Computed values

Within r2SCAN+rVV10//rev-vdW-DF2, the reaction Hf(MeCp)2(NH3)* → Hf(MeCp)2(NH2)* + H* on Hf/N-terminated HfN(100) (remark: this method puts whole depositions too far uphill) is found to have a reaction energy for separately adsorbed reactants and products of -2.21 eV.
Within rev-vdW-DF2, the CH2CHCH2 + O → CH2CCH2 + OH reaction with all species adsorbed on Pt(111) (remark: not checked against measurements) is found to have a reaction energy for separately adsorbed reactants and products of 0.23 eV.
Within ωB97M-V//r2SCAN+rVV10 with a CCSD(T) cluster correction, the reaction O-H* + O-SiH2Me* → (O)2SiHMe* + H2 (later ligand exchange; following O-H* + SiH3Me → O-SiH2Me* + H2; the grafted Si is bonded to one O of the surface) on amorphous SiO2 surface bearing 4.1 OH groups per nm² (1.45 nm² surface cell) (remark: not checked against measurements; one patch of a glass that a learned potential made) is found to have a reaction energy including product desorption of -0.74 eV, an energy change of reaction up to the adsorbed products of -0.80 eV and a ΔE_des of the gaseous product of 0.06 eV.
Within r2SCAN+rVV10//rev-vdW-DF2, loss of CH3CH(CH2)CH3 from adsorbed Al(CH3CH(CH2)CH3)F2, giving AlF2* + CH3CH(CH2)CH3* on Al-terminated D023-ZrAl3(110) (remark: this method puts whole depositions too far uphill) is found to have a reaction energy for separately adsorbed reactants and products of 0.59 eV.
the reaction MoI* → Mo* + I* on Si-terminated Mo3Si(110) precovered with 11.8 Si per nm² (1.35 nm² cell) was studied in rev-vdW-DF2 (remark: this method puts whole depositions too far uphill; the surface itself rearranges), where its reaction energy for separately adsorbed reactants and products equals 0.32 eV.
Within optB88-vdW//rev-vdW-DF2, the reaction Al(CH3)I* → Al(CH3)* + I* on Al/Cu-terminated η2-CuAl(001) (axes b < c < a) (remark: this method puts whole depositions too far uphill) is found to have a reaction energy for separately adsorbed reactants and products of -0.11 eV.
Within optB88-vdW//rev-vdW-DF2, the reaction Ir(MeCp)(cod)* → Ir(cyclo[CCH2CH2CHCHCH2CH2CH])(MeCp)* + H* on Ir(111) precovered with 5.0 O per nm² (1.61 nm² cell, cod: 1,5-cyclooctadiene) (remark: this method puts whole depositions too far uphill; an adsorbate's ring lies on the surface, and has nearly left its metal) is found to have a reaction energy for separately adsorbed reactants and products of -1.48 eV.
the dissociation of adsorbed CH3CH2OH into adsorbed CH2CH2OH and H on Mo(110) with 1.7 preadsorbed ethylbenzene molecules per nm² (1.75 nm² cell, PhEt: ethylbenzene) was studied in optB88-vdW//rev-vdW-DF2 (remark: not checked against measurements; the search may have missed a lower arrangement of the layer), where its reaction energy for separately adsorbed reactants and products equals -0.39 eV.
Within r2SCAN+rVV10, the reaction W(CO)5* → W(CO)4* + CO* (further dissociation; following W(CO)6 → W(CO)5* + CO*; the grafted W is bonded to four Cu of the surface) on bare Cu(111) (0.88 nm² cell) (remark: not checked against measurements) is found to have an energy of the products relative to the reactants of 0.50 eV.
The ligand transfer F* + Al(CH3)3 → CH3* + AlF(CH3)2, which hands CH3 to a top La atom (originally bonded to 9 F; already with 1 CH3 in place of as many F) on LaF3(0001) (1.33 nm² cell) was studied in HSE06-D3(BJ)//r2SCAN+rVV10 (remark: not checked against measurements; the ligand ends on another atom), where its net reaction energy including product desorption, relative to the separated reactants equals 0.80 eV and its energy change on desorption of the gaseous product equals 1.10 eV.
Within RPBE//rev-vdW-DF2, the fragmentation of surface-bound Ni(CH3C(O)CHC(CH2)O) into adsorbed atomic nickel and adsorbed CH3C(O)CHC(CH2)O on the aluminum-terminated NiAl(100) facet (remark: this method puts whole depositions too far uphill) is found to have a reaction energy for separately adsorbed reactants and products of -0.49 eV.
Within RPBE//rev-vdW-DF2, hydrogen loss from adsorbed SiHBr2 (SiHBr2* → SiBr2* + H*) on the Mo/Si-terminated (110) slab of tetragonal MoSi2 (remark: not checked against measurements) is found to have a reaction energy for separately adsorbed reactants and products of 0.00 eV.
Within HSE06-D3(BJ)//r2SCAN+rVV10, the etch step (*Ge)SiHCl2 + H(g) → *Ge• + SiH2Cl2(g) (H• breaking the last Si-Ge back bond, from the Si side) on H-terminated Ge(111) with one H per top-layer Ge atom (1.25 nm² surface cell) (remark: not checked against measurements; its electronic state is in doubt) is found to have a net reaction energy including product desorption, relative to the separated reactants of -0.57 eV, a ΔE_rxn (separated reactants → adsorbed products, before desorption) of -0.94 eV and an energy change on desorption of the gaseous product of 0.37 eV.
decomposition of CoCl2* to CoCl* + Cl* on Al/Co-terminated CoAl(110) preloaded with 6.6 Cl/nm² (surface cell area 0.91 nm²) was studied in RPBE//rev-vdW-DF2 (remark: this method puts whole depositions too far uphill), where its reaction energy for separately adsorbed reactants and products equals 0.11 eV.
Within optB88-vdW//rev-vdW-DF2, the reaction Rh(hfac)* + H* → Rh* + Hhfac* on Rh(100) (Hhfac: hexafluoroacetylacetone (enol), hfac: hexafluoroacetylacetonate) (remark: this method puts whole depositions too far uphill; a bond is so stretched that an adsorbate may be little more than its pieces) is found to have a reaction energy for separately adsorbed reactants and products of -0.07 eV.
Within HSE06-D3(BJ)//r2SCAN+rVV10, the etch step (*N)SiF3 + HF(g) → *NH + SiF4(g) (HF breaking the last Si-N back bond; once the site has reacted with 2 HF; the site also has a dative bond) on β-Si3N4 (0001) slab with 6.0 surface NH2 and 6.0 surface NH per square nanometer (1.50 nm² surface cell) (remark: not checked against measurements; other bonds change too; the by-product is still bonded; the reference surface relaxed to a lower form) is found to have a ΔE_rxn (separated reactants → adsorbed products, before desorption) of -1.25 eV and an energy change on desorption of the gaseous product of 0.76 eV.